Calculated properties

compound & space group & system & theory & remark & result \\
\hline
monoclinic ZnHg$_{2}$S$_{2}$Se & C2, no. 5 & - & vdW-DF2 & doubtful: it relaxed to a cell whose proportions differ from the given one's by over 8% & shear modulus (Hill average) 9.37 GPa; Young's modulus (Hill average) 24.51 GPa; Poisson's ratio (Hill average) 0.308; longitudinal speed of sound in a polycrystal 2.334 km/s; transverse speed of sound in a polycrystal 1.228 km/s \\
Cr5Al & C2/m & - & PET-OMat-S (machine-learned potential) & - & shear modulus (Hill average) 96.80 GPa; Young's modulus (Hill average) 240.4 GPa; Poisson's ratio (Hill average) 0.242; longitudinal speed of sound in a polycrystal 6.559 km/s; transverse speed of sound in a polycrystal 3.828 km/s; elastic Debye temperature 551.8 K \\
cubic LaZn$_{2}$In & Fm$\bar{3}$m, no. 225 & - & PET-OMat-S (machine-learned potential) & - & shear modulus (Hill average) 23.29 GPa; Young's modulus (Hill average) 61.37 GPa; energy relative to the Cmcm structure 39.72 meV/atom; Poisson's ratio (Hill average) 0.317; longitudinal speed of sound in a polycrystal 3.518 km/s; transverse speed of sound in a polycrystal 1.819 km/s \\
orthorhombic InSbTe$_{2}$ & Imma, no. 74 & - & PET-OMAD-S (machine-learned potential) & - & shear modulus (Hill average) 18.00 GPa; Young's modulus (Hill average) 47.64 GPa; highest zone-centre vibration of the computed cell 128.0 cm⁻¹; energy relative to the R-3m order -1.317 meV/atom; Poisson's ratio (Hill average) 0.323; longitudinal speed of sound in a polycrystal 3.186 km/s \\
orthorhombic Sn$_{3}$GeSi$_{2}$ & C222, no. 21 & - & GFN1-xTB (tight binding) & - & shear modulus (Hill average) 21.00 GPa; Young's modulus (Hill average) 56.87 GPa; highest zone-centre vibration of the computed cell 348.8 cm⁻¹; energy relative to the I-4m2 order -11.31 meV/atom; Poisson's ratio (Hill average) 0.354; Vickers hardness (empirical estimate) 3.171 GPa \\
monoclinic Ni$_{2}$Co$_{2}$PtAl$_{5}$ & C2/m, no. 12 & - & PET-OMat-S (machine-learned potential) & - & shear modulus (Hill average) 60.78 GPa; Young's modulus (Hill average) 162.2 GPa; Poisson's ratio (Hill average) 0.335; longitudinal speed of sound in a polycrystal 5.702 km/s; transverse speed of sound in a polycrystal 2.843 km/s; elastic Debye temperature 409.4 K \\
tetragonal BeZn$_{4}$Se$_{5}$ & I$\bar{4}$, no. 82 & - & PET-OMAD-S (machine-learned potential) & - & shear modulus (Hill average) 31.81 GPa; Young's modulus (Hill average) 81.95 GPa; elastic constant C11 99.35 GPa; elastic constant C12 42.77 GPa; elastic constant C13 51.10 GPa; elastic constant C33 91.93 GPa \\
tetragonal HfTiN$_{2}$O & I4mm, no. 107 & - & r2SCAN & - & shear modulus (Hill average) 46.01 GPa; Young's modulus (Hill average) 126.8 GPa; elastic constant C11 214.8 GPa; elastic constant C12 162.0 GPa; elastic constant C13 132.7 GPa \\
trigonal HfRuI$_{6}$ & P$\bar{3}$1m, no. 162 & - & rev-vdW-DF2 & - & shear modulus (Hill average) 8.49 GPa; Young's modulus (Hill average) 20.80 GPa; elastic constant C11 20.43 GPa; elastic constant C12 4.45 GPa; elastic constant C13 6.90 GPa \\
Mo8Pd & I4/mmm & - & SevenNet-0 (machine-learned potential) & - & shear modulus (Hill average) 33.17 GPa; Young's modulus (Hill average) 95.09 GPa; elastic constant C11 271.2 GPa; elastic constant C12 216.1 GPa; elastic constant C13 221.2 GPa; elastic constant C33 288.7 GPa \\
monoclinic Hg$_{4}$Sn$_{4}$S$_{2}$Te$_{5}$Se & P2/m, no. 10 & - & PET-OMat-S (machine-learned potential) & - & shear modulus (Hill average) 5.76 GPa; Young's modulus (Hill average) 16.57 GPa; Poisson's ratio (Hill average) 0.439; longitudinal speed of sound in a polycrystal 2.641 km/s; transverse speed of sound in a polycrystal 0.872 km/s; elastic Debye temperature 97.04 K \\
cubic Sr$_{3}$ZnO$_{4}$ & Pm$\bar{3}$m, no. 221 & - & PBEsol+U & - & shear modulus (Hill average) 59.96 GPa; Young's modulus (Hill average) 150.3 GPa; elastic constant C11 195.8 GPa; elastic constant C12 54.56 GPa; elastic constant C44 53.76 GPa; Poisson's ratio (Hill average) 0.254 \\
Sc2Cu2Sn & P4/mbm & - & PET-MAD-S 1.6 (machine-learned potential) & - & shear modulus (Hill average) 36.16 GPa; Young's modulus (Hill average) 94.49 GPa; elastic constant C11 145.6 GPa; elastic constant C12 40.55 GPa; elastic constant C13 73.03 GPa; elastic constant C33 82.85 GPa \\
RbKSc2S4 & P-6m2 & - & PET-MAD-S 1.6+D3(BJ) (machine-learned potential) & - & shear modulus (Hill average) 35.61 GPa; Young's modulus (Hill average) 87.49 GPa; elastic constant C11 102.9 GPa; elastic constant C12 31.37 GPa; elastic constant C13 27.34 GPa; elastic constant C33 105.1 GPa \\
monoclinic SrPbHgO$_{2}$Cl$_{2}$ & Cm, no. 8 & on the lattice of BaPbHgO2Cl2 & MACE-MPA-0 (machine-learned potential) & - & shear modulus (Hill average) 7.64 GPa; Young's modulus (Hill average) 20.36 GPa; Poisson's ratio (Hill average) 0.333; longitudinal speed of sound in a polycrystal 2.313 km/s; transverse speed of sound in a polycrystal 1.157 km/s; elastic Debye temperature 132.4 K \\
rhombohedral CaZrN$_{2}$ & R$\bar{3}$m, no. 166 & - & r2SCAN & - & shear modulus (Hill average) 133.4 GPa; Young's modulus (Hill average) 319.1 GPa; elastic constant C11 380.8 GPa; elastic constant C12 89.24 GPa; elastic constant C13 72.02 GPa \\
monoclinic ordered Sn$_{0.2}$Ge$_{0.8}$O & C2/m, no. 12 & - & SevenNet-l3i5 (machine-learned potential) & doubtful: it relaxed to a cell whose proportions differ from the given one's by over 8% & shear modulus (Hill average) 19.01 GPa; Young's modulus (Hill average) 48.93 GPa; Poisson's ratio (Hill average) 0.287; longitudinal speed of sound in a polycrystal 3.261 km/s; transverse speed of sound in a polycrystal 1.783 km/s; elastic Debye temperature 248.1 K \\
hexagonal LuIn$_{3}$C$_{3}$ & P6$_{3}$/mmc, no. 194 & - & PET-OMat-S (machine-learned potential) & - & shear modulus (Hill average) 66.82 GPa; Young's modulus (Hill average) 165.6 GPa; elastic constant C11 224.5 GPa; elastic constant C12 77.37 GPa; elastic constant C13 52.90 GPa; elastic constant C33 157.4 GPa \\
tetragonal Al$_{3}$N$_{2}$As & I$\bar{4}$m2, no. 119 & - & PET-OMAD-S (machine-learned potential) & - & shear modulus (Hill average) 53.49 GPa; Young's modulus (Hill average) 141.9 GPa; elastic constant C11 178.7 GPa; elastic constant C12 111.5 GPa; elastic constant C13 116.5 GPa; elastic constant C33 177.5 GPa \\
tetragonal Sr$_{5}$Bi$_{2}$OSe & P4/mmm, no. 123 & - & PBEsol & - & shear modulus (Hill average) 26.82 GPa; Young's modulus (Hill average) 66.22 GPa; elastic constant C11 84.32 GPa; elastic constant C12 19.60 GPa; elastic constant C13 21.01 GPa \\
cubic V$_{4}$N & Pm$\bar{3}$m, no. 221 & - & SevenNet-0 (machine-learned potential) & - & shear modulus (Hill average) 60.23 GPa; Young's modulus (Hill average) 170.1 GPa; elastic constant C11 433.6 GPa; elastic constant C12 267.4 GPa; elastic constant C44 48.45 GPa; Poisson's ratio (Hill average) 0.412 \\
orthorhombic In$_{4}$AlPSb$_{4}$ & Imm2, no. 44 & - & PET-OMAD-S (machine-learned potential) & - & shear modulus (Hill average) 20.14 GPa; Young's modulus (Hill average) 52.74 GPa; Poisson's ratio (Hill average) 0.309; Vickers hardness (empirical estimate) 3.042 GPa; longitudinal speed of sound in a polycrystal 3.693 km/s; transverse speed of sound in a polycrystal 1.941 km/s \\
hexagonal TiPdS$_{2}$ & P$\bar{6}$m2, no. 187 & - & MACE-MPA-0 (machine-learned potential) & - & shear modulus (Hill average) 26.88 GPa; Young's modulus (Hill average) 72.55 GPa; elastic constant C11 103.6 GPa; elastic constant C12 41.71 GPa; elastic constant C13 57.53 GPa; elastic constant C33 281.4 GPa \\
Ce2CuRh5B2 & I4/mmm & - & MACE-MPA-0 (machine-learned potential) & - & shear modulus (Hill average) 48.03 GPa; Young's modulus (Hill average) 131.9 GPa; elastic constant C11 254.2 GPa; elastic constant C12 161.7 GPa; elastic constant C13 113.9 GPa; elastic constant C33 279.2 GPa \\